## LaRh6Sb4 (space group P-6m2)
DFT-r2SCAN results
states at Fermi level with spin-orbit coupling: 0.53 per eV per atom

## Sc4SbSe2 (space group Cmcm)
DFT-r2SCAN results
states at Fermi level with spin-orbit coupling: 0.61 per eV per atom

## YbOsO3 (space group Cmcm)
DFT-r2SCAN results
states at Fermi level with spin-orbit coupling: 1.05 per eV per atom

## NiPdPt2 (space group P4/mmm)
DFT-r2SCAN results
states at Fermi level with spin-orbit coupling: 1.29 per eV per atom

## Ta3AsTe3 (space group P63/m)
DFT-r2SCAN results
states at Fermi level with spin-orbit coupling: 0.24 per eV per atom

## Sn2Ge4Te7 (space group R-3m)
r2SCAN+rVV10 results
states at Fermi level with spin-orbit coupling: 0.37 per eV per atom

## YPt2Ge2 (space group C2/m)
DFT-r2SCAN results
states at Fermi level with spin-orbit coupling: 0.35 per eV per atom

## PtInGe (space group P4/nmm)
DFT-r2SCAN results
states at Fermi level with spin-orbit coupling: 0.34 per eV per atom